Simulation summary

formula & space group & case & theory & remark & ionization potential [eV] \\
\hline
CsHgBiF6 & P312 & (11-20) surface, 6.2 Å film & r2SCAN & - & 7.49 \\
BaLaNO (11-20) surface & No. 160 & 11.3 Å slab & r2SCAN & - & 2.13 \\
MgHfAs$_{2}$ (11-20) surface & No. 160 & 5.7 Å slab & r2SCAN & - & 4.59 \\
LiSeAsS (010) surface & No. 8 & 10.6 Å slab & TASK & - & 5.20 \\
In$_{4}$GeS$_{3}$ (100) surface & No. 59 & 5.5 Å slab & PBEsol & - & 4.73 \\
RbKCdO2 & I4mm & (110) surface, 11.3 Å film & r2SCAN & - & 4.08 \\
Bi$_{4}$Sb$_{2}$S$_{2}$Te$_{7}$ & No. 1 & 2D form, 1-layer-thick film & rVV10 & doubtful & 5.57 \\
InSb$_{5}$Te$_{9}$ & No. 8 & 2D form, 1-layer-thick film & HSE06+D3 & doubtful & 5.23 \\
Hf$_{2}$ZrSnS$_{8}$ & No. 6 & 2D form, 2L & r2SCAN+D3(BJ) & - & 6.83 \\
PbSe$_{2}$ (100) surface & No. 140 & 12.8 Å slab & r2SCAN+rVV10 & - & 4.91 \\
Tl$_{2}$MnCl$_{2}$Br$_{4}$ (101) surface & No. 139 & 22.8 Å slab & r2SCAN & - & 6.76 \\
h-BN & P63/mmc & sheet, 3 layers & rev-vdW-DF2 & - & 6.03 \\
YS$_{2}$ (010) surface & No. 12 & 4.3 Å slab & HISS+SOC & - & 6.39 \\
RbScS2 & R-3m & (11-20) surface, 5.7 Å film & r2SCAN+D3(BJ)-ATM & - & 4.31 \\
KTlSe$_{3}$ (110) surface & No. 36 & 18.0 Å slab & PBEsol & - & 4.66 \\
Ag$_{2}$MnCr$_{2}$S$_{6}$ (010) surface & No. 12 & 10.2 Å slab & r2SCAN & - & 5.43 \\
orthorhombic CaPbO$_{3}$ (001) surface & - & 11.3 Å slab & PBEsol & - & 6.02 \\
GaAl$_{4}$AsSb$_{4}$ (11-20) surface & No. 160 & 8.6 Å slab & HSE06 & - & 5.29 \\
In$_{5}$P$_{2}$AsSb$_{2}$ (100) surface & No. 44 & 8.7 Å slab & HSE06 & - & 5.27 \\
Sb$_{6}$SeTe$_{8}$ & No. 12 & 2D form, 1-layer-thick film & r2SCAN+D3(BJ) & - & 5.08 \\
LaCN$_{2}$F & - & (110)-oriented slab, roughly 13 angstroms thick, using the ordered phase's crystallographic axes, outermost fluorine atoms replaced by chlorine & HSEsol & - & 6.97 \\
Rb$_{2}$LiRhBr$_{6}$ (11-20) surface & No. 164 & 10.9 Å slab & HISS & - & 7.38 \\
YInGaN$_{3}$ (001) surface & No. 4 & 10.6 Å slab & HSE06 & - & 4.17 \\
Li$_{3}$Tl$_{2}$Br$_{5}$ (010) surface & No. 12 & 6.3 Å slab & PBEsol & - & 6.01 \\
CdHgS$_{2}$ (100) surface & No. 33 & 14.3 Å slab & TASK & - & 5.91 \\
InSiTe3 & P-31m & sheet, 3 layers & r2SCAN+D4 & - & 5.38 \\
CsTlF$_{2}$ (001) surface & No. 12 & 5.4 Å slab & LDA & - & 5.55 \\
CaZrO$_{3}$ & - & (010)-oriented slab, roughly 10 angstroms thick, using the ordered phase's crystallographic axes, outermost calcium atoms replaced by strontium & mBEEF & - & 2.73 \\
BaAgInP$_{2}$ (110) surface & No. 12 & 8.1 Å slab & r2SCAN & - & 3.48 \\
CaGeO$_{3}$ perovskite (100) surface & No. 62 & 8.0 Å slab & HSE06 & - & 7.28 \\
YHBrI & P-3m1 & sheet, 2 layers & MS0 & - & 6.50 \\
SbBO$_{3}$ & - & P$_{\mathrm{Sb}}$ in a sheet, 1 of 6 replaced & PBEsol & doubtful & 5.96 \\